According to hybrid DFT (HSE06), chalcopyrite CuBSe2 (temperature: 300) has a lattice thermal conductivity in its best direction at 300 K by the Boltzmann equation in HSE06 of 7.06 W/(m K), a mean lattice thermal conductivity with one isotope of each element at 300 K by the Boltzmann equation in HSE06 of 6.77 W/(m K), a share of the heat-carrying phonons' scattering that is by four-phonon collisions at 300 K by the Boltzmann equation in HSE06 of 6.7 %, a free path beyond which half of the heat is carried at 300 K by the Boltzmann equation in HSE06 of 101.3 nm, a lattice thermal conductivity along a at 300 K by the Boltzmann equation in HSE06 of 6.22 W/(m K) and a lattice thermal conductivity along b at 300 K by the Boltzmann equation in HSE06 of 6.22 W/(m K). At the hybrid DFT (HSE06) level, monoclinic AgAuO2 (space group P2_1/c) (temperature: 300) shows a lattice thermal conductivity in its best direction at 300 K by the Boltzmann equation in HSE06 of 12.03 W/(m K), a mean lattice thermal conductivity with one isotope of each element at 300 K by the Boltzmann equation in HSE06 of 8.89 W/(m K), a share of the heat-carrying phonons' scattering that is by four-phonon collisions at 300 K by the Boltzmann equation in HSE06 of 20.4 %, a free path beyond which half of the heat is carried at 300 K by the Boltzmann equation in HSE06 of 20.8 nm, a lattice thermal conductivity along a at 300 K by the Boltzmann equation in HSE06 of 7.77 W/(m K) and a lattice thermal conductivity along b at 300 K by the Boltzmann equation in HSE06 of 7.07 W/(m K).